When the (103)[010] symmetric tilt grain boundary in C11b MoSi2 (boundary-normal tension at 0 K under lateral constraint, 36-site bicrystal (narrowest 3.2 Å across), GB-to-GB distance 12 Å, 450 eV cutoff energy, strain relative to the clean cell's length) is calculated with r²SCAN, the distance between the Mo-Si neighbours that the load stretches most (at the highest stress) is 3.04 Å, the radius of the biggest void at the stress peak, to the nearest nucleus is 1.8 angstrom and the maximum lateral displacement between neighbouring atoms at peak stress is 0.2 angstrom.